First-principles data

DFT-HSE06 run on C7H4IN (space group P21/c) finished: theoretical least direct gap = 3.98 eV, theoretical band gap with spin-orbit coupling = 3.87 eV, theoretical least direct gap with spin-orbit coupling = 3.92 eV
DFT-r2SCAN run on Hf₆NiTe₂ (space group #189) finished: resistivity times mean free path along worst axis = 197 ×10⁻¹⁶ Ω m²